Compound, Symmetry, Functional, Elastic constant C33 [GPa], Elastic constant C44 [GPa], Poisson's ratio (Hill average), Longitudinal speed of sound in a polycrystal [km/s], Transverse speed of sound in a polycrystal [km/s], Elastic Debye temperature [K]
KCuH2, I-42d, PBEsol, 45.66, 15.07, 0.299, 4.142, 2.219, 313.0